DFT results

compound; case; theory; remark; E(q) − [E(q+1) + E(q−1)]/2 (positive means charge state q is never stable) [eV]
amorphous In-Ga-Zn-O (In:Ga:Zn = 2:1:1); "O vacancy with one H 2.0 Å away (charge 0; as H on metal; the missing O was bonded to 2 In and 2 Zn; the metals nearest to the vacant site are In at 2.1 Å, In at 2.2 Å, Zn at 2.2 Å, Zn at 2.4 Å and Zn at 3.4 Å)"; DFT-HSE06; "not checked against measurements; a learned potential made the glass; it may ionize in a larger cell"; 0.71